First-principles data

Compound; Space group; System; Method; Remark; Result
fcc Ir; No. 225; substitutional Fe atom (Fe(Ir)); r²SCAN; -; "local moment of the impurity atom 3.2 μB; defect-induced change in total magnetic moment 3.6 μB"
a-Si3N4 with 4.3 NH2/nm² and 4.3 NH/nm²; -; O atom (bonded to Ru) of intact adsorbed RuO4, adsorbed at an areal density of 0.86/nm²; r2SCAN ΔSCF on r2SCAN+rVV10 geometries; "not checked against measurements; one small patch, and a learned potential made the glass; the surface is metastable, as it has a lower form; a bond of the surface opens; less sure, as electrons probably drifted into a level that the hole pulls down; about the mean of a spin-split line"; "ΔBE(O 1s) vs. O bonded to Ru in RuO4(g) -5.76 eV; final-state relaxation contribution to the O 1s chemical shift from oxygen bonded to ruthenium in the free RuO4 molecule -2.72 eV"
the reaction Al(N(CH3)2)3Cl* → Al(N(CH3)2)2Cl* + N(CH3)2* on Al-terminated Al3Ti(110); -; -; harmonic transition-state theory on optB88-vdW//rev-vdW-DF2; the same calculation in rev-vdW-DF2 missed its lab check on barriers; "log10(k1/s⁻¹), forward step, T = 200 °C 8.2; log10(k1/s⁻¹), forward step, T = 300 °C 9.1; log10(k1/s⁻¹), forward step, T = 400 °C 9.7; log10 of the site-normalized backward rate constant in s⁻¹ at unit coverages, 300 °C 1.1"
C; No. 227; substitutional Fe atom (Fe(C)), N↑ − N↓ equivalent to 1 μB at q = +1 and 0 μB at q = 0; r²SCAN; "one charge would lose its carrier to a band; this method missed its lab check"; "(0/1+) level relative to the valence band maximum -0.05 eV; (0/1+) level's depth below the conduction band minimum 4.41 eV"
rock-salt TaC; -; -; RPBE//rev-vdW-DF2; not checked against measurements; formation enthalpy at 298 K including harmonic vibrational contributions -0.599 eV atom⁻¹
gaseous SiMe2(vinyl)⁺; -; singlet, cation of: dimethyl(vinyl)silicon; ωB97X-D3(BJ); -; "shortest centre–ligand Si–C bond distance 1.800 Å; longest center-to-ligand Si–C distance 1.823 Å; smallest C–Si–C valence angle 119 degrees; widest C–Si–C angle 121 degrees"
an O vacancy near the interface of amorphous SiO2 on amorphous InGaZnO4; -; 3.3 Å into the amorphous InGaZnO4 from interface 1, at a site bonded to 1 Ga + 1 In + 2 Zn; HSE; "one site in one model; one charge is only metastable; the glass itself may hold the carrier; includes a wider rearrangement of the stack; not converged with the cell's size; a lower structure may be missing; this method missed its lab check"; "defect level (+2/+1) above EV of a-InGaZnO4 3.10 eV; (+2/+1) charge transition level below the CBM of amorphous InGaZnO4 -0.47 eV; defect level (+2/+1) above EV of a-SiO2 3.47 eV; (+2/+1) charge transition level below the CBM of amorphous SiO2 4.01 eV; defect level (+2/0) above EV of a-InGaZnO4 2.88 eV; (+2/0) charge transition level below the CBM of amorphous InGaZnO4 -0.26 eV"
InGaZnO4 in a low-density amorphous state at 4.75 g/cm³; -; "Zn atom (bonded to 4 O; 3.84 Å from the defect) at interstitial H (charge -1; as a hydroxyl; nearest metals Ga at 2.6 Å, In at 2.9 Å, In at 3.0 Å, Ga at 3.8 Å and Zn at 3.8 Å)"; r²SCAN; "not checked against measurements; a learned potential made the glass; metals trap two of the electrons, and in HSE06 such forms are almost never as stable as charge +1; without the cell's charged background, about 0.2 eV higher per unit of positive charge; with the core hole its sign may differ"; "Zn 1s binding energy shift without final-state effects, relative to the Zn average in the defect-free film -0.24 eV; Zn 1s binding energy shift in the initial-state approximation, relative to the same atom without the defect -0.09 eV"
amorphous In-Ga-Zn oxide (In:Ga:Zn = 2:3:1); -; "Ga atom (bonded to 4 O and 1 H; to 5 O without the defect; 1.92 Å from the defect) at interstitial H (charge -1; as H on metal; nearest metals Ga at 1.5 Å, Ga at 1.9 Å, Ga at 3.1 Å, Ga at 3.6 Å and In at 3.8 Å)"; LAK on r2SCAN geometries; "such values missed their lab check; a learned potential made the glass; usually not the lowest form at this charge; includes a lasting rearrangement of the glass"; ⁷¹Ga quadrupolar coupling constant C_Q -26.5 MHz
gas-phase electron-impact dissociative ionization Cu(OAc)2 + e⁻ → OAc⁺ (rearranged) + Cu(OAc) + 2e⁻; -; -; r2SCAN-D4//ωB97X-D3(BJ); not checked against measurements; Eth (thermochemical, 0 K) 11.85 eV
perovskite cell of 4 SrTiO3 units with 1 of its titanium atoms replaced by zirconium; -; stress-free, space group P1, pseudocubic axes a ≤ b ≤ c; r2SCAN+rVV10; "not checked against measurements; its symmetry isn't settled; omits the quantum motion that keeps real SrTiO3 non-polar; includes local shifts around the defects"; "average polar displacement of Ti along a 0.031 Å; mean Ti polar displacement ⟨ub⟩ 0.032 Å; average polar displacement of Ti along c 0.088 Å"
F-terminated Si(110) (one F per surface Si atom); -; "etch step (*Si)SiF3 + *Si-F → *Si-*Si + SiF4(g) (SiF4 leaving, with a neighbour's F; once the site has reacted with 2 F2), in-plane cell area of 1.25 nm²"; r2SCAN+rVV10; "this method missed its lab check on barriers; a higher saddle may lie on the way; may include the relief of strain in an etched pit; the saddle covers only a later part of the step; the saddle covers only part of the step"; reverse barrier from the adsorbed products 2.22 eV
CCCC adsorbed on Ru/Si-terminated CsCl-type RuSi(110); -; -; rev-vdW-DF2; "this method missed its lab check; the surface itself rearranges"; E_f (vs. CH4(g), H2(g)) 8.32 eV
wurtzite Al0.67Sc0.33N with substitutional Ti (2.08% of cations) and substitutional C (2.08% of anions); -; 0 GPa, Al31Sc16TiCN47 quasirandom supercell, single configuration; r2SCAN+rVV10; -; "Q_Bader(Al), mean 2.49 e; Q_Bader(Sc), mean 1.88 e; Q_Bader(Ti), mean 1.91 e; Q_Bader(N), mean -2.28 e; Q_Bader(C), mean -2.21 e"
c-Ge (Fd-3m) at a substitutional Ga doping level of 2.0×10²⁰ cm⁻³ (atomic fraction 0.463%); -; neutral dopants arranged periodically, fixed undoped r2SCAN cell, without spin-orbit interaction, Ec evaluated at L; r²SCAN; the same calculation in HSE06 missed its lab check; "increase in the absorption threshold energy on adding the same number of holes to the undoped host in jellium 0.348 eV; optical effective mass for the same hole doping modelled by a uniform neutralising background instead of dopants 0.260 mₑ; ħω_p (unscreened, undoped host with jellium background, equal hole density) 1.04 eV"
pristine Mo(110); -; trimethylamine adsorbed, supercell area of 1.12 nm²; RPBE//r2SCAN+rVV10; not checked against measurements; molecular adsorption energy (negative if bound) -0.11 eV
F on O's site in amorphous In-Ga-Zn oxide (In:Ga:Zn = 1:4:1); -; at an O site originally bonded to Ga at 1.85 Å, Ga at 1.90 Å, Ga at 2.13 Å, Zn at 2.20 Å, Fermi level at the conduction band minimum, against ½F2 and ½O2; HISS; "a learned potential made the glass; not checked against measurements; one site in one model"; "energy required to form the defect in charge state +1 -0.11 eV; energy required to form the defect in charge state -1 0.59 eV"
the gas-phase dissociation BH(NH2)⁻ → BH⁻ + NH2; -; -; ωB97M-V//ωB97X-D3(BJ); "not checked against measurements; more diffuse functions might bind the anion more; the ion is at best metastable"; ΔE_diss(0 K) 4.76 eV
gaseous Hf(MeCp)Cl3; -; -; PBE0-D3(BJ); -; "shortest Hf-C distance, centre to ligand 2.462 Å; maximum Hf-C distance between the central atom and its ligands 2.483 Å; distance from the central Hf to the ligand Cl atom 2.338 Å; IAO partial charge of the central Hf atom 1.23 e; net Bader charge on the Hf center 2.35 e"
CHCN surface species on a NiSi2(111) slab with silicon termination; -; -; rev-vdW-DF2; -; "Bader net charge Q_ads -1.40 e; ΔΦ upon adsorption (1 adsorbate per 1.15 nm²) 0.02 eV; harmonic ν_max of the adsorbate 3111 cm⁻¹"
otherwise clean Ge(001)-2x1, the first atom's dimer partner being one C atom; -; reaction H* + H* → H2(g) (recombinative desorption) at neighbouring atoms of two dimers in one row (Ge-H and Ge-H), surface supercell of 2.56 nm²; rev-vdW-DF2//r2SCAN+rVV10; "not checked against measurements; a structure isn't fully relaxed; includes a rearrangement after desorption; its electronic state is in doubt"; E_des (product) -0.53 eV
a-In-Ga-O (cation ratio In:Ga = 1:5); -; "Ga atom (bonded to 4 O; to 5 O without the defect; 3.53 Å from the defect) at an O vacancy (charge +2; the missing O was bonded to 4 Ga; nearest metals Ga at 2.2 Å, Ga at 2.2 Å, Ga at 2.5 Å, Ga at 2.7 Å and Ga at 3.5 Å)"; LAK on r2SCAN geometries; "such values missed their lab check; a learned potential made the glass; the sign means little, as η is near 1"; ⁷¹Ga quadrupolar coupling constant C_Q 14.5 MHz
1T-Ta2CS2; No. 164; r²SCAN geometry; LAK + Boltzmann transport with a constant relaxation time; "the same calculation in r2SCAN missed its lab check on Hall coefficients for a constant mean free path; without dispersion, so weakly bound layers or chains may lie too far apart; the mean Hall coefficient's sign depends on the scattering that is assumed; so anisotropic that a polycrystal's value can lie far from the mean; numerically unsure, as it hardly conducts in one direction"; "ordinary RH (B ∥ a, B → 0, 295 K) 3.65 ×10⁻¹⁰ m³/C; ordinary weak-field Hall coefficient at 295 K with the field along the c axis (negative for electron-like carriers) -0.889 ×10⁻¹⁰ m³/C; direction-averaged ordinary low-field Hall coefficient RH at 295 K (negative for electrons) 2.13 ×10⁻¹⁰ m³/C"
bare CoSi2(111), ending in a Si-Co-Si trilayer; -; "N atom (bonded to 2 C and Si, and to Si of the surface; one of 2 alike) of intact adsorbed SiH(NMe2)3, coverage 0.91 per nm²"; r2SCAN ΔSCF on r2SCAN+rVV10 geometries; "not checked against measurements; at best metastable, as a reacted form is lower"; initial-state part of the N 1s shift (relative to N bonded to 2 C and Si in gaseous SiH(NMe2)3, after adding the adsorbate-free surface's work function) 4.22 eV